Task: estimate the r2SCAN+D3(BJ) result for CaAgSeCl (R-3m) (+1.5% biaxial strain in the (0001) plane).
Answer: mean atomic volume 24.2 Å3/atom